First-principles data

P21/c Hf0.5Zr0.5O2 with 12.5% of the cations replaced by Dy, charge-balanced by O vacancies at 3.12% site concentration, stress-free, one quasi-random Hf14Zr14Dy4O62 cell
functional: HSE
remark: not checked against measurements
shortest edge of the pseudocubic cell: 5.185 Å
middle edge of the pseudocubic cell: 5.215 Å
longest edge of the pseudocubic cell: 5.338 Å